First-principles data

Compound; Space group; System; Method; Remark; Result
indium gallium zinc oxide (InGaZnO4); P2/m; Sn substituting for Ga paired with a H interstitial defect (Sn_Ga–H_i), with its cations ordered, net spin 1 μB at charge +1 and 0 μB at charge 0, in a metastable form at charge +1; DD-r2SCAN; "one charge is never the lowest (negative U); the pair isn't bound at some charges; such values missed their lab check"; "Franck–Condon energy EFC in final charge state +1, from the ground-state geometry of initial charge state 0 1.25 eV; Franck–Condon energy EFC in final charge state 0, from the ground-state geometry of initial charge state +1 1.84 eV"
the gas-phase dissociation NbOBr2 → NbOBr + Br; -; -; CCSD(T)//ωB97X-D3(BJ); "not checked against measurements; some of this molecule's thresholds have a large triples correction"; D_0 4.23 eV
bare W(110) versus amorphous Si3N4 with 4.3 NH2 and 4.3 NH per nm²; -; "initial uptake of HfCl4 after the inhibitor p-toluidine (100 Pa; a layer with a one-molecule gap in each cell wherever it stays), precursor at 10 Pa"; transition-state theory on rev-vdW-DF2//r2SCAN+rVV10 (no better than guessing on published processes); "this method missed its lab check on sticking probabilities; first steps on ideal surfaces, not a film's selectivity; one patch of a glass that a learned potential made; the slab has a lower form; this approach missed its lab check on selectivity; uptake on Si3N4 may be too high; uptake on W(110) may be too high"; "log10 of the uptake selectivity for W(110) over Si3N4 (ratio of rates) at 150 °C 0.0; log10 of the uptake selectivity for W(110) over Si3N4 (ratio of rates) at 250 °C 0.0; log10 of the uptake selectivity for W(110) over Si3N4 (ratio of rates) at 350 °C 0.0"
gaseous TaBr4; -; name: tantalum tetrabromide; ωB97M-V//ωB97X-D3(BJ); -; "Ta 5d character of the excess-electron orbital in the relaxed anion 70 %; Br 4p character of the excess-electron orbital in the relaxed anion 24 %; added-electron orbital character not attributable to occupied free-atom shells (geometry-optimized anion) 6 %; root-mean-square radius of the excess electron's orbital at the optimized anion geometry 1.8 Å"
tetratin triphosphide (Sn4P3); R-3m; r2SCAN structure; r2SCAN + Boltzmann transport with a constant relaxation time; "this method missed its lab check on Hall coefficients for a constant mean free path; the mean Hall coefficient's sign depends on the scattering that is assumed"; "weak-field ordinary Hall coefficient at 295 K with the magnetic field along the a axis -2.29 ×10⁻¹⁰ m³/C; low-field ordinary Hall coeff. (295 K, B ∥ c, n-type negative) -3.74 ×10⁻¹⁰ m³/C; direction-averaged initial slope dρ_H/dB of the ordinary Hall resistivity at 295 K (negative if electron-like) -2.77 ×10⁻¹⁰ m³/C"
bare AlN(10-10) surface; -; ordered monolayer of the thiol C18H38S (R-SH → RS* + H*, R = octadecyl, H* on a surface anion), 4.32 molecules per nm², 2 per cell; optB88-vdW on rev-vdW-DF2 geometries; not checked against measurements; average reaction energy per adsorbate (uncoated surface and gas as reference, negative = favourable) -5.07 eV
O–N bond scission in adsorbed NO on Ir(111) with an O precoverage of 9.7 × 10^14 cm⁻²; -; 1.03 nm² cell; r2SCAN+rVV10//rev-vdW-DF2; "the same calculation in rev-vdW-DF2 missed its lab check on clean surfaces' barriers; the layer rearranges into a higher form than its reference, and a lower one may exist; the barrier may be too high, as the path starts above the reactants' lowest state; the search may have missed a lower arrangement of the layer"; "activation energy from the adsorbed reactant 2.31 eV; reverse activation barrier from the separately adsorbed products 1.61 eV"
adsorbed CH2N on Si-terminated tetragonal MoSi2(112); -; -; rev-vdW-DF2; this method missed its lab check; formation energy E_f with respect to gaseous CH4, NH3 and H2 0.99 eV